Computed values

Cu2CoZr (space group I4/mmm, No. 139)
functional: PET-OMat-S (machine-learned potential)
single-crystal elastic constant C44: 75.93 GPa
ν_VRH: 0.351
polycrystalline longitudinal sound velocity: 5.029 km/s
transverse sound velocity v_t of the polycrystalline aggregate: 2.412 km/s
elastic Debye temperature θ_D: 337.0 K

SnLaMg (space group Fmmm, No. 69)
functional: PET-OMat-S (machine-learned potential)
single-crystal elastic constant C44: 26.27 GPa
ν_VRH: 0.231
polycrystalline longitudinal sound velocity: 4.160 km/s
transverse sound velocity v_t of the polycrystalline aggregate: 2.462 km/s
elastic Debye temperature θ_D: 264.1 K

AlCr3Zn2Se8 (space group R-3m, No. 166)
functional: MACE-MPA-0 (machine-learned potential)
single-crystal elastic constant C44: 25.42 GPa
largest normal-mode wavenumber at the simulation cell's Brillouin-zone center: 309.7 cm⁻¹
ν_VRH: 0.317
polycrystalline longitudinal sound velocity: 4.516 km/s
transverse sound velocity v_t of the polycrystalline aggregate: 2.336 km/s
elastic Debye temperature θ_D: 280.7 K

Al2NiPd3Zr2 (space group P3m1, No. 156)
functional: MACE-MPA-0 (machine-learned potential)
single-crystal elastic constant C44: 53.22 GPa
ν_VRH: 0.323
polycrystalline longitudinal sound velocity: 5.347 km/s
transverse sound velocity v_t of the polycrystalline aggregate: 2.734 km/s
elastic Debye temperature θ_D: 356.3 K

InK4Br5 (space group I4/m, No. 87)
functional: MACE-MPA-0 (machine-learned potential)
single-crystal elastic constant C44: 4.21 GPa
ν_VRH: 0.309
polycrystalline longitudinal sound velocity: 2.836 km/s
transverse sound velocity v_t of the polycrystalline aggregate: 1.490 km/s
elastic Debye temperature θ_D: 147.7 K

MnPdGa2 (space group P4/mmm)
functional: PET-OMat-S (machine-learned potential)
single-crystal elastic constant C44: 60.03 GPa
ν_VRH: 0.351
polycrystalline longitudinal sound velocity: 4.555 km/s
transverse sound velocity v_t of the polycrystalline aggregate: 2.183 km/s
elastic Debye temperature θ_D: 301.8 K

Cu4Pt3 (space group R3, No. 146)
functional: MACE-MPA-0 (machine-learned potential)
single-crystal elastic constant C44: 42.62 GPa
ν_VRH: 0.363
polycrystalline longitudinal sound velocity: 4.076 km/s
transverse sound velocity v_t of the polycrystalline aggregate: 1.888 km/s
elastic Debye temperature θ_D: 264.4 K

AlNiRuMg (space group F-43m, No. 216)
functional: DFT-PBEsol
single-crystal elastic constant C44: 104.1 GPa
ν_VRH: 0.264
polycrystalline longitudinal sound velocity: 6.390 km/s
transverse sound velocity v_t of the polycrystalline aggregate: 3.621 km/s
elastic Debye temperature θ_D: 508.4 K

Nb4ZnSi (space group P4/mcc)
functional: PET-OMAD-S (machine-learned potential)
single-crystal elastic constant C44: 104.5 GPa
ν_VRH: 0.296
polycrystalline longitudinal sound velocity: 5.758 km/s
transverse sound velocity v_t of the polycrystalline aggregate: 3.100 km/s
elastic Debye temperature θ_D: 407.7 K

YNiAl5 (space group P4/mmm)
functional: PET-OMat-S (machine-learned potential)
single-crystal elastic constant C44: 55.98 GPa
ν_VRH: 0.210

K2MgGeS4 (space group I-42m)
functional: SevenNet-l3i5 (machine-learned potential)
single-crystal elastic constant C44: 5.58 GPa
ν_VRH: 0.312
polycrystalline longitudinal sound velocity: 3.760 km/s
transverse sound velocity v_t of the polycrystalline aggregate: 1.964 km/s
elastic Debye temperature θ_D: 223.5 K

Mg3RuPd2Sn3 (space group P-62m)
functional: PET-MAD-S 1.6 (machine-learned potential)
single-crystal elastic constant C44: 46.23 GPa
ν_VRH: 0.294
polycrystalline longitudinal sound velocity: 4.408 km/s
transverse sound velocity v_t of the polycrystalline aggregate: 2.380 km/s
elastic Debye temperature θ_D: 299.8 K